{"compound": "amorphous indium gallium zinc oxide with an atomic ratio of In:Ga:Zn = 4:2:3", "system": "Ga atom (bonded to 4 O; to 5 O without the defect; 2.19 Å from the defect) at an O vacancy holding two H (charge +2; as one H on metal and a hydroxyl; the missing O was bonded to 2 In and 2 Ga; nearest metals Ga at 1.8 Å, Ga at 2.2 Å, In at 2.4 Å, In at 2.5 Å and Zn at 3.5 Å)", "method": "DFT (r2SCAN)", "remark": "not checked against measurements; a learned potential made the glass; without the cell's charged background, about 0.2 eV higher per unit of positive charge; with the core hole its sign may differ", "initial-state Ga 1s binding-energy shift (relative to its element's mean in the defect-free film) [eV]": 0.68, "initial-state Ga 1s binding-energy shift (relative to the same atom without the defect) [eV]": 0.41}
{"compound": "(112̄0) 180° domain wall in R3c LiTaO₃", "system": "the Y wall", "method": "DFT-PBEsol", "remark": "not checked against measurements", "wall energy [mJ/m²]": 68.8, "barrier for the whole wall to move one step [mJ/m²]": 21.6, "change in polarization across the wall [μC/cm²]": 117.2}
{"compound": "gas-phase reaction CH3CH2SH + cyclo[OSiH2OSiH2OSiH2] → CH3CH2SSiH2OSiH2OSiH2OH", "system": "second reactant: a molecular model of a siloxane ring of three Si; surface modeled: silica", "method": "ωB97X-D3(BJ)", "H-S distance (reacting bond in the first reactant) [Å]": 1.34, "H-S Mayer bond order (reacting bond in the first reactant)": 0.97, "Si-O distance (reacting bond in the second reactant) [Å]": 1.64, "Si-O Mayer bond order (reacting bond in the second reactant)": 1.11, "Hirshfeld charge on the Si at the reaction site in the second reactant [e]": 0.51}
{"compound": "gas-phase dissociation VEtCl3 → VEtCl2 + Cl", "method": "B2GP-PLYP-D3(BJ)//ωB97X-D3(BJ)", "remark": "not checked against measurements; spin-contaminated", "bond dissociation energy at 0 K [eV]": 3.33}
{"compound": "ligand redistribution TaI₅(g) + AlH₃(g) → TaHI₄(g) + AlH₂I(g)", "method": "transition-state theory with Eckart tunneling on r2SCAN-D4//ωB97X-D3(BJ)", "remark": "not checked against measurements; in ωB97M-V at 300 °C it's limited by collisions, so only an upper bound; overstated, as the saddle lies below the reactants", "log10 of the rate constant in cm³ molecule⁻¹ s⁻¹ (100 °C, high-pressure limit)": -9.4, "log10 of the rate constant in cm³ molecule⁻¹ s⁻¹ (200 °C, high-pressure limit)": -9.3, "log10 of the rate constant in cm³ molecule⁻¹ s⁻¹ (300 °C, high-pressure limit)": -9.3, "log10 of the rate constant in cm³ molecule⁻¹ s⁻¹ (400 °C, high-pressure limit)": -9.3}
{"compound": "α-cristobalite SiO₂(101) with a surface F concentration of 4.9 × 10¹⁴ atoms/cm²", "system": "etch step (*O)SiF3 + H2O(g) → *OH + SiF3(OH)(g) (H2O breaking the last Si-O back bond; once the site has reacted with 2 HF), 1.63 nm² cell", "method": "transition-state theory on rev-vdW-DF2//r2SCAN+rVV10", "remark": "r2SCAN+rVV10 missed its lab check on barriers", "log10 of the rate of crossing the barrier in s⁻¹ (from the gas at 1 Torr, per free site, 25 °C)": -10.4, "log10 of the rate of crossing the barrier in s⁻¹ (from the gas at 1 Torr, per free site, 250 °C)": -5.2, "log10 of the rate of crossing the barrier in s⁻¹ (from the gas at 1 Torr, per free site, 600 °C)": -2.2, "log10 of the rate constant of crossing the barrier in s⁻¹ (from the adsorbed state, 25 °C)": -7.7, "log10 of the rate constant of crossing the barrier in s⁻¹ (from the adsorbed state, 250 °C)": 0.7, "log10 of the rate constant of crossing the barrier in s⁻¹ (from the adsorbed state, 600 °C)": 5.2}
{"compound": "Al(N(CH₃)₃)_ads → Al_ads + N(CH₃)₃_ads on Al₃Ta(110) (Al termination)", "method": "harmonic transition-state theory on r2SCAN+rVV10//rev-vdW-DF2", "remark": "the same calculation in rev-vdW-DF2 missed its lab check on barriers", "log10 of the forward rate constant in s⁻¹ (200 °C)": 9.9, "log10 of the forward rate constant in s⁻¹ (300 °C)": 10.5, "log10 of the forward rate constant in s⁻¹ (400 °C)": 10.8, "log10 of the backward rate constant in s⁻¹ (300 °C, per site at unit coverages)": 7.0}
{"compound": "adsorbed CH₃CHC on the Si termination of C49-TiSi₂(021) (indexed with a < c < b)", "method": "rev-vdW-DF2", "shortest bond from adsorbate C to surface Si [Å]": 1.84, "shortest bond from adsorbate C to surface Ti [Å]": 2.27, "C-C bond length within the adsorbate [Å]": 1.51, "C-H bond length within the adsorbate [Å]": 1.10}
{"compound": "gaseous WO2Br", "system": "10 Pa in 100 Pa of N2", "method": "unimolecular rate theory on r2SCAN-D4//PBE0-D3(BJ)", "remark": "the same calculation in ωB97M-V missed its lab check on main-group rates", "log10 of an upper bound on the total one-step unimolecular decomposition rate in s⁻¹ (100 °C)": -44.6, "log10 of an upper bound on the total one-step unimolecular decomposition rate in s⁻¹ (200 °C)": -32.5, "log10 of an upper bound on the total one-step unimolecular decomposition rate in s⁻¹ (300 °C)": -24.7, "log10 of an upper bound on the total one-step unimolecular decomposition rate in s⁻¹ (400 °C)": -19.3}
{"compound": "nickel-doped Hf₀.₅Zr₀.₅O₂ in the polar Pca2_1 phase, Ni on 9.38% of cation sites with compensating V_O on 4.69% of O sites", "system": "stress-free, one quasi-random Zr15Hf14Ni3O61 cell", "method": "DFT (LDA)", "remark": "not checked against measurements", "lattice constant a [Å]": 5.158, "lattice constant b [Å]": 4.986, "lattice constant c [Å]": 5.011}
{"compound": "gas-phase dissociative electron attachment e⁻ + VCl3(OEt) → VCl3 + OEt⁻", "method": "B2GP-PLYP-D3(BJ)//ωB97X-D3(BJ)", "remark": "not checked against measurements", "thermochemical threshold energy at 0 K [eV]": 2.05}
{"compound": "the gas-phase abstraction Cu(iPr-amd) + H → Cu(CH3CH(CH2)NC(CH3)NCH(CH3)CH3) + H2", "system": "iPr-amd: N,N'-diisopropylacetamidinate", "method": "transition-state theory with Eckart tunneling on r2SCAN-D4//ωB97X-D3(BJ)", "remark": "not checked against measurements; the pair may be trapped as a complex", "log10 of the rate constant in cm³ molecule⁻¹ s⁻¹ (100 °C, high-pressure limit)": -8.7, "log10 of the rate constant in cm³ molecule⁻¹ s⁻¹ (200 °C, high-pressure limit)": -8.6, "log10 of the rate constant in cm³ molecule⁻¹ s⁻¹ (300 °C, high-pressure limit)": -8.6, "log10 of the rate constant in cm³ molecule⁻¹ s⁻¹ (400 °C, high-pressure limit)": -8.6}
{"compound": "gas-phase reaction GeMe3(nBu) → GeHMe3 + C4H8", "system": "C4H8: 1-butene", "method": "transition-state theory on ωB97M-V//PBE0-D3(BJ)", "remark": "not checked against measurements", "log10 of the high-pressure rate constant in s⁻¹ (200 °C)": -28.4, "log10 of the high-pressure rate constant in s⁻¹ (300 °C)": -21.0, "log10 of the high-pressure rate constant in s⁻¹ (400 °C)": -15.8}
{"compound": "amorphous MoO3 with 4.1 OH per nm² (a model of molybdenum's native oxide)", "system": "reaction Ru(chd)(CO)3 → Ru(chd)(CO)2* + CO (Ru(chd)(CO)3 = tricarbonyl(1,3-cyclohexadiene)ruthenium), 1.46 nm² cell", "method": "rev-vdW-DF2//r2SCAN+rVV10", "remark": "not checked against measurements; one patch of a glass that a learned potential made", "reaction energy (from the separated reactants to the separated products) [eV]": 0.07}
{"compound": "formation of the SeF⁺/O⁻ ion pair in electron collisions with free SeOF molecules", "method": "CCSD(T)//ωB97X-D3(BJ)", "remark": "not checked against measurements", "thermochemical threshold energy at 0 K [eV]": 12.72}
{"compound": "atomic N adsorbed on amorphous Al2O3 with 7.2 F per nm²", "system": "coverage 0.90 per nm²", "method": "r2SCAN+rVV10", "remark": "not checked against measurements; one small patch, and a learned potential made the glass; the surface is metastable, as it has a lower form; a bond of the surface opens", "adsorption energy (negative if bound) [eV]": -1.87, "adsorption energy (against half a free N2 molecule) [eV]": 2.93}